Simulation summary

The v_Zn–Ag_Zn complex in wurtzite zinc oxide (charge 0, spin 1/2, about Cs symmetry, nucleus: Ag with 4 O at 1.89 to 2.29 Å, part of the defect, 4.58 Å from the atom with the most spin) was studied in r²SCAN on HSE06 geometries (remark: transition-metal guests' couplings missed their lab check), where its isotropic hyperfine coupling constant of ¹⁰⁷Ag equals 0.15 MHz and its anisotropic ¹⁰⁷Ag hyperfine constant b (A∥ = a + 2b) equals -0.36 MHz.